First-principles data

We ran r2SCAN+U on MnCaP4O12 (C2/c) and found that its P–O nearest-neighbor distance is 1.47 Å, its Mn–O nearest-neighbor distance is 2.12 Å and its Ca–O nearest-neighbor distance is 2.24 Å. When orthorhombic AlI$_3$Cl$_4$ (Pmn2$_1$) is calculated with r2SCAN+rVV10, the ⟨q$_{Bader}$⟩(Al) is 2.45 e, the ⟨q$_{Bader}$⟩(I) is 0.23 e and the ⟨q$_{Bader}$⟩(Cl) is -0.78 e.